Crystal  Space group  Theory  Result
Ca2SiSe4  P21/m, No. 11  r2SCAN+rVV10  nearest-neighbour Si–Se distance 2.25 angstrom; nearest-neighbour Ca–Se distance 2.94 angstrom
YbPd2Ge2  I4/mmm, No. 139  r²SCAN  electric field gradient Vzz at Pd 1.46 ×10²¹ V/m²; EFG asymmetry parameter η at the Pd site 0.00; Pd quadrupolar coupling magnitude 23.2 MHz; highest zero-field quadrupole resonance frequency of the Pd nuclei 6.97 MHz; electric field gradient Vzz at Ge 4.26 ×10²¹ V/m²; EFG asymmetry parameter η at the Ge site 0.00
W2MoSi6  C222, No. 21  r²SCAN  G 166 GPa; elastic modulus (E) 403 GPa; Poisson's ratio 0.21; density ρ 8.75 g/cm³; bulk modulus (K) 233 GPa; universal anisotropic index 0.07
Y5Si2Sb  I4/mcm, No. 140  r²SCAN  net spin moment 0.2 μB/atom
Na2ThBr6  Pnnm  r2SCAN+rVV10  volume 33 Å³ per atom
C9H14Br4  P-1, No. 2  r2SCAN+rVV10  number of electrons in occupied 2p states per C atom 3.2; number of electrons in occupied 1s states per H atom 0.7; hydrogen 1s band centre (filled states only, valence band top at zero) -4.16 eV; number of electrons in occupied 4p states per Br atom 5.1; bromine 4p band centre (filled states only, valence band top at zero) -1.38 eV
Na3Ce3ThS8  R-3m, No. 166  r2SCAN+rVV10  CBM effective mass 13.00 mₑ
Sc2PtAg  Fm-3m, No. 225  r²SCAN  λ at the reflectance dip 470 nm; reflectance at the local minimum of the reflection spectrum 22 %
Ba4SnAs4  P42/nmc, No. 137  HSE  computed energy gap 0.8 eV
Mg2Au5Al  Pbam, No. 55  r²SCAN  mean net atomic charge of Mg from Bader analysis 1.64 e; mean net atomic charge of Au from Bader analysis -1.04 e; mean net atomic charge of Al from Bader analysis 1.92 e
Sr5W3O14  Cc  r²SCAN  CBM effective mass 1.80 mₑ
MnFe6Si  Cmmm  r²SCAN  mean Bader basin volume V_Bader of Mn 11.0 Å3; mean Bader basin volume V_Bader of Fe 11.4 Å3; mean Bader basin volume V_Bader of Si 13.4 Å3